| Formula | Symmetry | Case | Functional | Remark | Formation enthalpy [eV] |
|---|---|---|---|---|---|
| monoclinic CsAuTe2Se | C2/c, monoclinic | neutral point defect Va_{Te}, 40-atom cell, from the pure elements | WC | doubtful: it includes the strain energy of another functional's geometry | 0.32 |
| tetragonal Cs2Sr2PAs | P4mm, tetragonal | neutral point defect P_{As}, 24-atom cell, from the pure elements | DFT-LDA | doubtful: it includes the strain energy of another functional's geometry | 0.26 |
| In2Ga3Al3P8 | Pm | neutral Al vacancy (site 1 of 3), 32-atom cell, from the pure elements | PET-OMAD-S (machine-learned potential) | - | 4.55 |
| tetragonal Ni7GaP2 | I4/mmm, tetragonal | neutral point defect Va_{Ni} (12-fold site), 50-atom cell, from the pure elements | MACE-MPA-0 (machine-learned potential) | - | 0.96 |
| monoclinic Cu8In3Sn | Cm, monoclinic | neutral point defect Va_{Cu} (site 4 of 4), 36-atom cell, from the pure elements | DFT (PBEsol) | - | 0.90 |
| trigonal Y3NiGa3Sn2 | P31m, trigonal | neutral point defect Va_{Sn}, 27-atom cell, from the pure elements | DFT (PBEsol) | - | 1.58 |
| tetragonal CsCdCl2Br | P4/mmm, tetragonal | neutral point defect Va_{Cl}, 40-atom cell, from the pure elements | DFT (PBEsol) | doubtful | 2.33 |
| monoclinic Pd7In3 | C2/m, monoclinic | neutral point defect Va_{Pd} (site 2 of 4), 30-atom cell, Pd-rich | PET-MAD-S 1.6 (machine-learned potential) | - | 1.19 |
| trigonal Mg3Y3PtPd2 | P31m, trigonal | neutral point defect Mg_{Pd}, 54-atom cell, from the pure elements | MS1 | doubtful: it includes the strain energy of another functional's geometry | 2.55 |
| tetragonal Ba2AgGa4Ge3 | P-4m2, tetragonal | neutral point defect Ga_{i}, 30-atom cell, from the pure elements | DFT (PBEsol) | - | 1.34 |
| MgCd2ZnO4 | P1 | neutral Mg vacancy, 32-atom cell, from the pure elements | PET-OMat-S+D3(BJ) (machine-learned potential) | - | 8.49 |
| tetragonal BaLaTi2O6 | P4/mmm, tetragonal | neutral point defect Va_{O} (site 2 of 3), 30-atom cell, from the pure elements | r²SCAN+D3(BJ) | - | 6.04 |
| trigonal CsRbTeF6 | P3, trigonal | neutral point defect F_{i}, 27-atom cell, from the pure elements | r2SCAN meta-GGA | - | -0.99 |
| tetragonal YCoGe | P4/nmm, tetragonal | neutral point defect Co_{Y}, 24-atom cell, from the pure elements | SevenNet-l3i5 (machine-learned potential) | - | 2.69 |
| orthorhombic In3AlAs3Sb | Pmm2, orthorhombic | neutral point defect Al_{Sb}, 32-atom cell, from the pure elements | r2SCAN meta-GGA | - | 2.58 |
| orthorhombic CsPbCl3 | Pnma, orthorhombic | neutral point defect Va_{Cl} (site 2 of 2), 40-atom cell, from the pure elements | DFT (PBEsol) | doubtful | 3.22 |
| tetragonal Nb2VSi2 | P4/mbm, tetragonal | neutral point defect C_{i}, 30-atom cell, from the pure elements | AM05 | doubtful: it includes the strain energy of another functional's geometry | -0.02 |
| orthorhombic Sn3GeO8 | Immm, orthorhombic | neutral point defect Li_{i}, 24-atom cell, from the pure elements | r2SCAN meta-GGA | - | -0.43 |
| triclinic In3AsSb2 | P1, triclinic | neutral point defect Va_{As}, 36-atom cell, from the pure elements | r2SCAN meta-GGA | doubtful: it includes the strain energy of another functional's geometry | 0.23 |
| orthorhombic Ba2Rh5Ge4 | Fmmm, orthorhombic | neutral point defect Rh_{Ge}, 33-atom cell, from the pure elements | AM05 | doubtful: it includes the strain energy of another functional's geometry | 2.22 |
| trigonal Sr6SiSn2 | P31m, trigonal | neutral point defect Va_{Sn}, 27-atom cell, from the pure elements | mBEEF | doubtful: it includes the strain energy of another functional's geometry | 2.64 |
| triclinic Sb6S2Te7 | P-1, triclinic | neutral point defect Va_{Sb} (next to 2 S and 4 Te), 30-atom cell, from the pure elements | DFT-LDA | doubtful | 1.16 |
| FePt4Ni4 | I4/mmm | neutral Pt vacancy, 27-atom cell, from the pure elements | MACE-MPA-0 (machine-learned potential) | - | 1.73 |
| Ga4AlN4P | Imm2 | neutral Al-on-P antisite, 50-atom cell, from the pure elements | DFT (PBEsol) | - | 1.75 |